According to PBE0@PBE, the point defect B$_{\mathrm{Ga}}$ in ordered Ga$_{0.5}$Al$_{0.5}$N [P3m1] (1 in 9) has a computed widest band gap in the vicinity of the Fermi level of 4.774 eV and a computed gap between the highest occupied and lowest unoccupied levels of 4.774 eV.
According to HSE06, W substituting for Mo in 2H-MoSe2 [P63/mmc] (1 in 8) has a computed widest band gap in the vicinity of the Fermi level of 1.375 eV and a computed gap between the highest occupied and lowest unoccupied levels of 1.375 eV. In experiments on undoped MoSe2 (2H, P63/mmc), the band gap is 1.1 eV (indirect).